Computed values

Within MACE-MPA-0 (machine-learned potential), Be3PbTeSSe2 (Cm) is found to have a lowest optical phonon at the zone centre (negative if imaginary) of 65.53 cm⁻¹.

Within HSE06, Sn2Si5C (Cmm2) is found to have a calculated band gap of 0.00 eV.

Tl3IBr2 (Immm) was studied in PBEsol, where its bulk modulus equals 20 GPa.

Within r2SCAN, NaGeCl3 (R3c) is found to have a static dielectric constant of 4.7.

Within r2SCAN, CuSiSbS (R3m) is found to have a hole mass (harmonic mean over directions) of 0.289 m_e, a shear modulus (Hill average) of 38.21 GPa, a Young's modulus (Hill average) of 96.92 GPa, an elastic constant C11 of 130.6 GPa and an elastic constant C12 of 43.64 GPa.

Pt3CoO6 (Cmmm) (pressurized to 8 GPa) was studied in SevenNet-0 (machine-learned potential) (remark: not the ground state), where its volume equals 11.1 Å³ per atom.

CuCs5O2Te (P4/mmm) was studied in PET-OMat-S (machine-learned potential), where its volume equals 39.2 Å³ per atom.

Mn3Ti2La (P4/mmm) was studied in PBEsol, where its elastic constant C13 equals 64.18 GPa, its elastic constant C33 equals 96.77 GPa, its elastic constant C44 equals 22.90 GPa, its largest spin moment on one atom equals 2.445 μB, its Poisson's ratio (Hill average) equals 0.334 and its longitudinal speed of sound in a polycrystal equals 4.337 km/s.

Zn4Au4InMgBa2 (C2/m) was studied in vdW-DF2 (remark: doubtful: it includes the strain energy of another functional's geometry), where its formation energy equals -0.48 eV per atom.

Within AM05, Cu6AuSi (P-6m2) is found to have a formation energy of -0.07 eV per atom.

Cl3F (Cmc2_1) (pressurized to 8 GPa) was studied in HSE06+D3, where its calculated smallest direct gap equals 4.168 eV.

SnGdO (P4/nmm) was studied in r2SCAN, where its formation energy equals -2.30 eV per atom.

Within PET-OMat-S (machine-learned potential), SnAg2BeSe4 (I-42m) (remark: without LO-TO splitting) is found to have a highest zone-center phonon of 467 cm⁻¹.

Within ωB97X, ZrZnF6 (R-3) (+1.6% [0001] uniaxial strain) is found to have a calculated band gap of 13.59 eV.

SnGaNi (F-43m) was studied in N12, where its formation energy equals -0.36 eV per atom.

Within r2SCAN, Na2CdSnSeS3 (P1) is found to have a formation energy of -0.95 eV per atom.